Calculated properties

F-modified a-InGaZnO₄ (O → 2 F, 0.9 per nm²), initially bare, recoil ejection of GaF from the surface, kick along the outward normal to the group GaF as a whole with ligands that it shared with its neighbours, which has 3 Ga-O, 1 Ga-F and 1 F-In bonds to the surface and whose Ga lies 1.48 Å below the highest atom, 1.16 nm² cell at 0 K, one trajectory after a recoil of 17.18 eV, the departing fragment being the kicked atoms with any ligands that hung on them, less any that have broken away by r2SCAN molecular dynamics (remark: a learned potential made the glass) → backward pull on the departing fragment at 82.48 fs 2.45 eV/Å, backward pull on the departing fragment at 103.62 fs 0.45 eV/Å, backward pull on the departing fragment at 126.56 fs 3.30 eV/Å, backward pull on the departing fragment at 158.11 fs 2.06 eV/Å, backward pull on the departing fragment at 191.11 fs -3.38 eV/Å, backward pull on the departing fragment at 224.11 fs -2.77 eV/Å
4H-SiC, vacancy–H complex (Va_C–Hᵢ), C(h) site, total magnetization 0 μ_B (q = +3) and 1 μ_B (q = +2), metastable structure at q = +3 by r²SCAN (remark: one charge is never the lowest (negative U); such energies were too low in their lab check) → vertical photoluminescence energy for electron capture at charge +3 1.46 eV, vertical optical ionization energy, hole to the valence band, initial charge state +3 1.15 eV
TiSi₂ (No. 63), C interstitial (Cᵢ), energetically most favorable site, C supplied by CH₄ precursor, H₂ given off by PBEsol on rescaled r2SCAN geometries (remark: not checked against measurements) → dissolution energy neglecting zero-point vibrations 3.75 eV, impurity solution energy after r2SCAN zero-point correction 3.22 eV
monoclinic Ga₂O₃, In–Ga complex (In_Ga–Gaᵢ), energetically preferred configuration in each charge state by r²SCAN (remark: not checked against measurements) → min eig(P_ij), elastic dipole tensor, q = +3, E_F − E_VBM = 0 (positive for expansion) 15.3 eV, median eigenvalue of P_ij for q = +3 and E_F = E_v (positive = lattice expansion) 19.8 eV, largest elastic dipole eigenvalue at charge +3, Fermi energy at the valence-band maximum (positive if the lattice expands) 29.3 eV
entrance-channel complex of the gas-phase HfH₃(CH₃O) + BH₃ → HfH₄ + BH₂OCH₃ exchange reaction, spin-zero state by PW6B95-D3(BJ)//ωB97X-D3(BJ) (remark: not checked against measurements) → enthalpy relative to the separated reactants at 298 K -244.1 kJ mol⁻¹
cubic In₂O₃, Ga–Zn complex (GaIn–ZnIn), charge 0, spin 1/2, on the In site with 6 O at a mean 2.18 Å and the In site with 6 O at a mean 2.19 Å, about C1 symmetry, nucleus: In with 6 O at 2.13 to 2.21 Å, 2.21 Å from the atom with the most spin by PBEsol on HSE06 geometries (remark: a lower, rearranged state exists) → NQCC of ¹¹⁵In -122 MHz, site spin magnetisation (Voronoi-cell integration) -0.006 electrons
an O vacancy with added N near the interface of Al2O3 on Si(001), 0.2 Å into the amorphous Al2O3 from interface 1, the upper (001) face of Si against Al2O3 by HSE06 (remark: one site in one model; not checked against measurements) → passivation reaction energy ΔE_r (products minus reactants, N₂ molecules as the atom reservoir, E_F at mid-gap of Si) -1.38 eV, reaction energy ΔE of defect + NH₃ → passivated defect + 3/2 H₂ (Fermi level at Si midgap, negative when exothermic) -0.27 eV
Pt₂Si (No. 139), freestanding nanowire (growth direction [100], diameter 1.09 nm), 24-atom Pt₁₆Si₈ repeat unit, axial transport at 300 K by RPBE on rescaled r2SCAN geometries (remark: not checked against measurements) → ballistic Landauer conductance 8.24 G₀, ballistic conductance per unit area 0.662 ×10¹⁵ S/m², ballistic conductance per unit area relative to bulk 1.36, conductivity relative to bulk at the same constant relaxation time 0.647
HNMe2 adsorbed on amorphous Si3N4 with 4.3 F and 4.3 NH per nm², 0.86 intact molecules per nm² by r2SCAN+rVV10 (remark: not checked against measurements; one small patch, and a learned potential made the glass; the surface is metastable, as it has a lower form) → adsorption energy E_ads (negative = exothermic) -1.08 eV
unpassivated Ir(111) surface, reaction WF6 → WF5* + F* (dissociative adsorption), 1.02 nm² supercell by transition-state theory on rev-vdW-DF2//r2SCAN+rVV10 (remark: r2SCAN+rVV10 missed its lab check on barriers; the saddle may be that of another motion) → base-10 logarithm of the per-site rate (s⁻¹, per free site) of barrier crossing from the gas at 1 Torr and 100 °C -7.2, base-10 logarithm of the per-site rate (s⁻¹, per free site) of barrier crossing from the gas at 1 Torr and 200 °C -5.4, base-10 logarithm of the per-site rate (s⁻¹, per free site) of barrier crossing from the gas at 1 Torr and 300 °C -4.2, base-10 logarithm of the per-site rate (s⁻¹, per free site) of barrier crossing from the gas at 1 Torr and 400 °C -3.4, log₁₀ of the first-order rate constant for reaction from the adsorbed state, in s⁻¹, at 100 °C 0.7, log₁₀ of the first-order rate constant for reaction from the adsorbed state, in s⁻¹, at 200 °C 3.0
amorphous indium gallium zinc oxide (In:Ga:Zn = 10:1:1 in atomic ratio) with interstitial hydrogen, 177-atom supercell, sample 7, E_F at the CBM, referenced to ½H₂ by r²SCAN (remark: a learned potential made the glass; the activation energy is too high, to judge by measurements) → combined formation (lowest) and long-range migration energy, E_f + E_b, in the +1 charge state -0.41 eV
rhombohedral Bi₂Te₃, Fe-for-Bi substitution (FeBi) by r2SCAN+rVV10 with HSE06 band edges (remark: not converged with the cell's size; such peaks were too low in GaN; this method missed its lab check on levels) → luminescence peak if a centre of charge 0 captures an electron radiatively 0.25 eV
free-standing (1̄11) slab of monoclinic (P21/c) HfO₂ with 6 cation layers, with 2 H2O taken up on each face, doped with 1 La for Hf and 1 interstitial H per 44 Å² cell, dopants in the outermost cation layer by LDA on r2SCAN+rVV10 geometries (remark: not checked against measurements) → dopant formation energy with H₂O and hexagonal La₂O₃ as sources and monoclinic HfO₂ as sink -0.855 eV per La
the transition state for diffusion of F into the Al-terminated θ-CuAl2(001) surface, the most weakly bound atom of an adsorbed layer of 5.5 F atoms/nm² (4 per cell), with the others left on the surface, between its most stable site up to 2.15 Å deep and that 2.15 to 5 Å deep by rev-vdW-DF2 → vertical offset of F above the highest atoms of the clean substrate -0.33 Å, F–Al nearest-neighbour distance 1.90 Å, d(F–F) to the nearest other atom of the adlayer 2.69 Å, partial charge on F from Bader analysis -1.08 e
O vacancy with added NH near the a-HfO₂/a-InGa₃Zn₂O₈ interface, d_int = 0.7 Å (in a-InGa₃Zn₂O₈, from interface #1) by r²SCAN (remark: one site in one model; one charge is only metastable; the glass itself may hold the carrier; the passivant doesn't stay bonded at the defect; includes a wider rearrangement of the stack; the same calculation in HSE06 missed its lab check) → +5/+4 trap level above the valence band edge of amorphous InGa₃Zn₂O₈ 2.04 eV
TaN (No. 189), Pd-for-N substitution (PdN) by PBEsol on r2SCAN geometries (remark: not checked against measurements; may not be converged with the cell's size) → defect formation energy of dissolved Pd, chemical potentials set by bulk Pd and N₂ 7.93 eV
near-interface H interstitial in GeO₂/Ge(001), 5.0 Å into the amorphous GeO2 from interface 1, bonded to 1 O at charge +1, bonded to 1 O at charge -1, Fermi level at the VBM of Ge, against H2 molecules by r²SCAN (remark: one site in one model; its depth differs with its charge; not checked against measurements) → ΔH_f (q = +1) 0.21 eV
Ru₂Al₃ (No. 139), Cᵢ diffusion, fastest direction: [001] by RPBE + harmonic transition-state theory on rescaled r2SCAN geometries and vibrations (remark: not checked against measurements) → common logarithm of the diffusion constant in m² s⁻¹ at 100 °C -28.2, common logarithm of the diffusion constant in m² s⁻¹ at 400 °C -18.1, common logarithm of the diffusion constant in m² s⁻¹ at 800 °C -13.4, activation energy for diffusion from the Arrhenius slope at 400 °C 1.68 eV, log10 D_0 (D_0 in m²/s, T = 400 °C) -5.5
unpassivated clean GaSb(110) surface, reaction Sb(CH3)3(g) → Sb(CH3)2* + CH3* (dissociative adsorption; Sb(CH3)2 goes to the Sb atom and CH3 to the Ga atom) at two bonded surface atoms (bare Ga and bare Sb), 1.58 nm² supercell by r2SCAN+rVV10 (remark: not checked against measurements) → binding energy before reaction (negative if bound) -1.08 eV, E(product) − E(separated reactants) -1.35 eV
HfZrO₄ (No. 7), W–H complex (W_Hf–Hᵢ), polar orthorhombic phase, Hf and Zr in alternate (001) planes, charge -2, spin 1/2, about C1 symmetry, nucleus: O with 1 Hf at 2.04 Å, 1 W at 2.06 Å, 1 Zr at 2.06 Å and 1 H at 2.20 Å, 2.06 Å from the atom with the most spin by DD-PBE0 on HSE06 geometries → ¹⁷O Fermi contact term 1.65 MHz, ¹⁷O dipolar hyperfine coupling T (A∥ = a_iso + 2T) -5.84 MHz, nuclear quadrupole coupling constant of ¹⁷O -2.89 MHz, site spin magnetisation (Voronoi-cell integration) 0.043 electrons
2H-WS₂ (P63/mmc) doped on the S site to Sb/(Sb + S) = 6.25% (2.3×10²¹ cm⁻³), layered bulk crystal, periodic neutral dopants, pristine r2SCAN+rVV10 cell, no SOC by LAK on r2SCAN+rVV10 geometries (remark: not checked against measurements; its carriers are neither clearly free nor bound) → CBM weight on Sb 3.4 %, conduction-band-edge spin splitting ΔE_c (minority − majority) 0.032 eV
uncovered (111) face of rhodium, band of the W-Cl stretch of Cl bonded to W (one mode per cell) at the reacting site after the step WCl5 → WCl4* + Cl*, 1.0 nm² surface cell by rev-vdW-DF2 (remark: not checked against measurements; the product may have lower forms) → per-cell infrared absorption intensity for light polarized normal to the surface 16 km/mol
isolated Zn adatom on the clean (010) surface of NiSi (space group Pnma, shortest axis b) by r2SCAN+rVV10 (remark: this method missed its lab check on metal adatoms; probably depends on the cell's size; the thin slab distorts; the surface is metastable, as it has a lower form) → adatom binding energy relative to the free atom (negative = bound) -2.071 eV
Ga on Si's site near the interface of amorphous SiO2 on amorphous InGaZnO4, 5.7 Å into the amorphous SiO2 from interface 2, at a site bonded to 4 O by HSE06 (remark: one site in one model; involves a charge at which the stack's own anions bond to each other; this method missed its lab check; includes rebonding) → total mass-weighted displacement, +1/-1 13.3 amu^½ Å